DFT results

r2SCAN ΔSCF on r2SCAN+rVV10 geometries predicts that an F atom (bonded to O of the surface) of reacted F2 (split into F (on Si) and FHO (with OH from the slab, with no bond to the surface)) on a-SiO2 functionalized with OH at 4.1 groups/nm² (at a coverage of 0.69/nm²) (remark: not checked against measurements; one small patch, and a learned potential made the glass; the surface is metastable, as it has a lower form; other products may be lower; less sure, as electrons probably drifted into a level that the hole pulls down) has a F 1s XPS chemical shift referenced to the F-bonded F atom of gas-phase F2 of -3.93 eV and a F 1s final-state shift with respect to F bound to F in gas-phase F2 of -2.72 eV. HSE06 ΔSCF on r2SCAN+rVV10 geometries gives an F atom (in C5HF6O2; bonded to C, and to Hf of the surface) of reacted hexafluoroacetylacetone (enol) (split into C5HF6O2 (on Hf) and H (on O)) on bare m-HfO2(-111) surface (at a coverage of 0.76/nm²) (remark: not checked against measurements; other products may be lower) a core-level shift (CLS) of F 1s with respect to F bound to C and 1.34 Å from its heavy neighbour in the free hexafluoroacetylacetone molecule of -0.77 eV. HSE06 ΔSCF on r2SCAN geometries gives Cl on O's site next to F on O's site in alpha-Al2O3 (R-3c) (charge 0, atom: F with 2 Al at 1.75 to 1.88 Å and 2 O at 2.28 Å, part of the defect) (remark: such values missed their lab check, which had only other elements) a ΔE_B(F 1s) relative to F_O (q = +1) of -2.77 eV. PBEsol ΔSCF on r2SCAN+rVV10 geometries gives an F atom (bonded to Si of the surface) of reacted SiMe3F (split into C3H9Si (on Si) and F (on Si)) on clean (100) surface of silicon with p(2×2) ordering of buckled dimers (at a coverage of 0.85/nm²) (remark: not checked against measurements; other products may be lower) a core-level F 1s binding-energy shift (relative to F bonded to Si in gaseous SiMe3F) of -1.45 eV.